Computed values

We ran GGA-PBEsol on HfO<sub>2</sub> (polar orthorhombic, No. 29) doped with Al on 3.12% of cation sites and H on 1.56% of anion sites (stress-free, one quasi-random Hf31AlO63H cell) and found that its mean static k value at fixed strain is 22.3, its ε<sub>a</sub> at fixed strain (static, long axis) is 19.7, its clamped static relative permittivity along b is 24.7 and its static dielectric tensor component ε<sub>33</sub> at fixed strain, with 3 along the polar axis c is 22.6.
We ran GGA-PBEsol on P42/nmc-phase ZrO<sub>2</sub> whose cation sites are 6.25% Nd and whose O sites are 1.56% vacant, the vacancies compensating the dopant (clamped to the polar phase's (001) plane at 0% biaxial strain, in its own lowest orientation, one quasi-random Zr30Nd2O63 cell) (remark: the same calculation in r2SCAN+rVV10 missed its lab check) and found that its mean static k value at fixed strain is 45.6, its static relative permittivity perpendicular to the film plane, strain held fixed, 4-fold axis lying in the plane is 54.7, its lowest principal static κ at fixed strain is 22.3, its intermediate principal component of the static permittivity tensor (clamped) is 50.1 and its largest principal static dielectric constant at fixed strain is 64.5.